| Compound | Space group | Case | Method | Remark | Quadrupole coupling eQVzz/h of ²⁵Mg [MHz] | Net spin on the atom (in its Voronoi cell) [electrons] |
|---|---|---|---|---|---|---|
| MgO (magnesia) | - | (H$_{\mathrm{i}}$–N$_{\mathrm{O}}$) defect complex, charge -1, spin 1/2, about Cs symmetry, nucleus: Mg with 1 H at 1.87 Å and 6 O at 2.07 to 2.19 Å, 1.87 Å from the atom with the most spin | r²SCAN on HSE06 geometries | this charge is never the stable one | -1.92 | -0.001 |
| beta-trisilicon tetranitride | P6$_{3}$/m | (Si$_{\mathrm{N}}$–Mg$_{\mathrm{Si}}$) defect complex, charge -2, spin 1/2, on the N site with 3 Si at a mean 1.74 Å, about Cs symmetry, nucleus: Mg with 4 N at 1.89 to 2.29 Å and 1 Si at 2.46 Å, part of the defect, 2.46 Å from the atom with the most spin | r²SCAN on HSE06 geometries | - | 21.5 | 0.105 |
| GaP (gallium(III) phosphide) | - | (Mg$_{\mathrm{Ga}}$–Cd$_{\mathrm{Ga}}$) defect complex, charge -1, spin 1/2, about Cs symmetry, nucleus: Mg with 4 P at 2.45 to 2.49 Å, part of the defect, 2.49 Å from the atom with the most spin | PBEsol on HSE06 geometries | - | 4.53 | 0.024 |
| wurtzite AlN | P63mc | Mg on Al's site next to Zn on Al's site, charge -1, spin 1/2, about Cs symmetry, nucleus: Mg with 4 N at 2.00 to 2.07 Å, part of the defect, 2.05 Å from the atom with the most spin | PBEsol on HSE06 geometries | - | 7.32 | 0.008 |